Simulation summary

rock-salt indium(III) nitride; PBEsol (remark: doubtful); electronic density of states near the Fermi level (within about 0.2 eV) 0.023 states/eV per atom